Simulation summary

Formula	System	Functional	Remark	Quadrupole coupling eQVzz/h of ⁹¹Zr [MHz]
monoclinic ZrO2	Pd(Zr), charge +1, spin 1/2, about C1 symmetry, nucleus: Zr with 7 O at 2.03 to 2.39 Å, 2.39 Å from the atom with the most spin	PBEsol on HSE06 geometries	not checked against measurements; a lower, rearranged state exists	-38.3